Calculated properties

Crystal; Symmetry; Theory; Remark; Formation energy [eV/atom]; experimental value
B2 N1 Sb1; P-3m1, No. 164; rev-vdW-DF2; -; 1.52; -
Ag1 Bi1 Se2; P3m1, No. 156; PBE; -; -0.15; Ag1 Bi1 Se2 (P-3m1): formation enthalpy = -94.1 kJ/mol (298 K, EMF)
ZrMoN2; P-3m1; PBEsol; -; -1.05; -
Ga1 In1 S3; R3c, No. 161; PBE; -; -0.49; -
C1 Mo1 S1 Ti1; P-6m2, No. 187; PW91; doubtful: it includes the strain energy of another functional's geometry; -0.82; -
Hf1 O6 Pb2 Ti1; P4mm, No. 99; PBE; -; -2.44; -
Fe2 Ir2 Li5 O10; C2, No. 5; PBE+U; -; -1.75; -
Au1 Bi1 Se2; P3m1, No. 156; MACE-MPA-0 (machine-learned potential); -; -0.08; -
Ca2 Cl2 O1; Cmmm, No. 65; PBEsol; -; -2.51; -
Ge3Si; P63mc; PBE; -; 0.03; -
Cr2 Hf1 N4 Zr1; P2/m, No. 10; revPBE; doubtful: it includes the strain energy of another functional's geometry; -1.15; -
N3 Ti2 Zr1; I4/mmm, No. 139; PBEsol; -; -1.86; -
AgCu2; P-3m1; vdW-DF-cx; -; 0.13; -
Al1 N2 Sc1; Pna2_1, No. 33; LDA; doubtful: it includes the strain energy of another functional's geometry; -1.85; -
ilmenite-type MnSnO3; R-3; PBE; -; -1.53; -
Hg4 Pb1 S5; Imm2, No. 44; PBE; -; -0.17; -
HgZnSe2; P3m1; LDA; -; -0.39; -
Ga1 In3 Sb4; P-43m, No. 215; PET-OMat-S (machine-learned potential); -; -0.11; -
Hf1 Nb1 O6 Sr2; P4/mmm, No. 123; PBE; -; -3.10; -
Nb1 P4 Ta3; Pmm2, No. 25; PBEsol; doubtful: it includes the strain energy of another functional's geometry; -1.04; -
Ag1 Sn3 Zr5; P6_3/mcm, No. 193; r2SCAN; -; -0.56; -
ZnAlGaSe4; I-4; r2SCAN; -; -0.88; -
MoNi15Al4; P4/mmm; PBE; -; -0.37; -
I6 K4 Pb1; Pbam, No. 55; LAK; doubtful: it includes the strain energy of another functional's geometry; -1.57; -